First-principles data

r2SCAN predicts that C (Fd-3m) (in compression along [111], other stresses relaxed) has a shortest interatomic distance d(C–C) at the highest stress for pairs that were neighbours before straining of 1.29 Å and a length of the longest original C–C bond at the stress maximum of 1.56 Å.
r2SCAN predicts that the (20-25) twin boundary in WC-type WC (remark: a lower structure may exist) has a nearest-neighbour C–C spacing (minimum) of 1.52 Å, a shortest carbon-tungsten distance of 2.03 Å and a nearest-neighbour W–W spacing (minimum) of 2.77 Å.